Crystal; System; Method; Remark; Change in adsorption energy relative to the clean surface (positive = weaker binding) [eV]
Al(CH3)3 on Al/Ru(0001) at an Al precoverage of 13.8 atoms/nm²; 1.02 nm² cell; r²SCAN+rVV10//rev-vdW-DF2; "the same calculation in rev-vdW-DF2 missed its lab check on clean surfaces; an adsorbed state may be short-lived; it binds differently on the clean surface"; 1.73